Calculated properties

We ran transition-state theory on r2SCAN+rVV10 on tetrakis(tert-butoxo)hafnium adsorbed on a full inhibitor layer of butanal (bound by butanal → C4H7O* + ½ H2; 4.0 per nm²), less one molecule per cell, on clean (110) surface of tungsten (1.48 nm² cell, gas at 10 Pa) (remark: not checked against measurements; with estimated vibrations) and found that its log₁₀ of the equilibrium fractional surface coverage of the undissociated molecule at 250 °C, reactions excluded is -6.9.
When tetrakis(dimethylamido)hafnium adsorbed on a full inhibitor layer of methanethiol (bound by MeSH → CH3S* + ½ H2; 6.3 per nm²), less one molecule per cell, on clean (0001) surface of ruthenium (1.57 nm² cell, gas at 10 Pa) is calculated with transition-state theory on rev-vdW-DF2//r2SCAN+rVV10 (remark: not checked against measurements; the inhibitors move aside, over an unknown barrier; with estimated vibrations), the log₁₀ of the equilibrium fractional surface coverage of the undissociated molecule at 250 °C, reactions excluded is -16.2.